Ru(0001), with a quarter layer of O in hcp hollows (2×2), N atom (bonded to 2 H and N; donating an H bond to O) of intact adsorbed N2H4, coverage 0.99 per nm² by r2SCAN on r2SCAN+rVV10 geometries -> Q_Bader of N (ground state) -0.78 e, Bader atomic charge q(N) in the core-hole final state, hole charge counted -0.96 e, gain in QTAIM electron population of the adsorbate due to the core hole (exaggerates the charge transfer) 0.45
a-SiO₂ (4.1 OH/nm²), reaction [C2H3O2]* + MoF6 → F* + [C2H3O2]MoF5 at a full inhibitor layer of acetic acid (bound by AcOH + OH* → C2H3O2* + H2O; 3.4 per nm²), 1.45 nm² surface unit cell by optB88-vdW//r2SCAN+rVV10 (remark: not checked against measurements; an unconfirmed saddle; one patch of a glass that a learned potential made; the slab has a lower form) -> TS energy relative to separated reactants 0.82 eV, energy barrier with respect to the adsorbed state 1.26 eV
the gas-phase dissociative ionization e⁻ + SiClBrI2 → SiClBrI + I⁺ + 2 e⁻ by ωB97M-V//ωB97X-D3(BJ) (remark: not checked against measurements) -> thermodynamic energy threshold E_thr at 0 K 13.25 eV
gaseous AlF(NH2)⁺, cation of: amidofluoroaluminium by ωB97M-V//ωB97X-D3(BJ) -> ground state multiplicity M 1
rock-salt LaSe [Fm-3m], r2SCAN structure by LAK (remark: without dispersion, so weakly bound layers or chains may lie too far apart) -> G/A (ballistic) across (001) 0.586 ×10¹⁵ S/m², G/A (ballistic) across (110) 0.612 ×10¹⁵ S/m², G/A (ballistic) across (111) 0.623 ×10¹⁵ S/m²
the gas-phase reaction Ni(OAc)2 → Ni(OAc) + OAc by PBE0-D3(BJ) (remark: not checked against measurements; a ground state's spin is unsure) -> ΔH_diss(298 K) of the bond 398.4 kJ/mol, reaction entropy at a temperature of 298 K and a pressure of 1 bar 182 J/(mol K)
pristine Cu(111), reaction triazole → C2H3N3* (with its ring open; triazole = 1,2,4-triazole), 0.88 nm² surface unit cell by RPBE//r2SCAN+rVV10 (remark: not checked against measurements) -> reaction energy from the separated reactants to the adsorbed products, with the surface annealed 0.32 eV
wurtzite ZnO [P6₃mc, No. 186], As at an interstitial site (Asᵢ), μ_i = μ_i(pure element) for every species by r2SCAN with HSE06 band edges (remark: a lower state may be missing; an unsure finite-size correction; not checked against measurements) -> defect formation enthalpy with the Fermi energy at midgap 2.83 eV, stable charge state q at midgap E_F 3 e
pristine Pt(111), reaction MoCl5 → MoCl4* + Cl* at a full inhibitor layer of acetic acid (bound by AcOH → C2H3O2* + ½ H2; 7.2 per nm²), less one molecule per cell,, 1.67 nm² periodic slab, gas held at 10 Pa by transition-state theory on rev-vdW-DF2//r2SCAN+rVV10 (remark: not checked against measurements; each molecule is taken to wait as the bound ion; the adsorbed precursor is ionized, so this holds only at about one per cell; the inhibitors move aside, over an unknown barrier; with estimated vibrations) -> log10 of the rate constant from the adsorbed state in s⁻¹ at 400 °C -1.0
amorphous Si3N4 with 4.3 NH2 and 4.3 NH per nm², reaction NH2* + Si(nBu)(OH)3 → C4H11O3Si* + NH3 (Si(nBu)(OH)3 = butyltrihydroxysilane), 1.16 nm² cell, gas at 10 Pa by transition-state theory on r2SCAN+rVV10 (remark: this method missed its lab check on sticking probabilities; its edge-sharing tetrahedra may be unusually reactive; one patch of a glass that a learned potential made; the slab has a lower form; with estimated vibrations) -> log10 of the site-normalized net reaction rate in s⁻¹ at 150 °C, with competing channels neglected -1.1, log10 of the site-normalized net reaction rate in s⁻¹ at 250 °C, with competing channels neglected -1.3, log10 of the site-normalized net reaction rate in s⁻¹ at 350 °C, with competing channels neglected -1.7, log10 of the site-normalized net reaction rate in s⁻¹ at 450 °C, with competing channels neglected -2.0
BH adsorbed on Mo(111), 1.2 nm² surface supercell by optB88-vdW//rev-vdW-DF2 (remark: at best metastable in rev-vdW-DF2; a forced packing, past saturation) -> average formation energy per adsorbed species at 23.3 per square nanometre, relative to BH₃ and H₂ in the gas phase -1.21 eV
indium interstitial in amorphous hydrogenated silicon, 10 at.% hydrogen, q = +2, average of the lowest-energy sites of the cells by r2SCAN (remark: this method missed its lab check; a learned potential made the glass; charge or spin leaves the guest in some cells) -> d_NN of In 2.79 Å
surface step CHCC(C)CHCHC* + O* → CCHCHC(C)CC* + OH* on the (211) face of iridium by rev-vdW-DF2 -> breaking C-H bond distance at the TS 1.50 Å, r(H···O) of the newly forming bond in the transition structure 1.14 Å, imaginary frequency of the transition state (magnitude, rigid slab) 1096 cm^-1, net adsorbate charge at the transition state from Bader analysis -1.39 e, ΔE_ZPE‡ for the forward reaction -0.11 eV
the gas-phase reaction Pb(NEtMe)4 → Pb(NHMe)(NEtMe)3 + C2H4 by PBE0-D3(BJ) (remark: not checked against measurements) -> ΔH‡_298K for a single step 228.4 kJ/mol, entropy of activation at 298 K and 1 bar (one step) 2 J/(mol K)
model ruthenium native oxide, disordered RuO₂ on Ru(0001), OH density 3.8 per nm², inhibitor layer of bis(dimethylamino)dimethylsilane (bound by SiMe2(NMe2)2 + H* → SiC4H12N* + C2H7N), 1.57 nm² surface unit cell by optB88-vdW//r2SCAN+rVV10 (remark: r2SCAN+rVV10 missed its lab check on layers' densities and losses; its electronic state is in doubt; one patch of a glass that a learned potential made) -> maximum coverage before sites run out or added molecules gain over 1.3 eV less than the first 2.5 molecules per nm²
Zn-doped GaN (P63mc, 6.25% of Ga sites substituted, 2.7×10²¹ cm⁻³), periodic charge-neutral doping, pristine r2SCAN lattice constants, SOC not included by LAK on r2SCAN geometries (remark: not checked against measurements) -> doping-induced valence-band-edge shift ΔE_v for the lowest split component (minority spin) -0.248 eV, spectral weight of the lowest sublevel of the split VB edge for minority spin 31 %, shift due to doping of the second-lowest minority-spin level arising from the splitting of the valence band maximum (VBM) 0.358 eV, share of the valence-band-edge spectral weight in its second-lowest split component (minority spin) 65 %